compound, space group, case, method, average volume per atom [Å³/atom]
V2MoRu, #225, at 3 GPa, MACE-MPA-0 (machine-learned potential), 13.9